Compound	System	Functional	Remark	Y 3d core-level binding energy shift relative to substitutional Y on the La site in charge state 0 [eV]	Final-state component of the Y 3d CLS (vs. Y_La with q = 0) [eV]
hexagonal La2O3	(Y(La)–V(O)) defect complex, charge -2, on the O site with 6 La at 2.73 Å, atom: Y with 5 O at 2.22 to 2.53 Å, part of the defect	r2SCAN ΔSCF	such values missed their lab check, which had only other elements; less sure, as charge may have moved towards the hole	-1.52	-0.95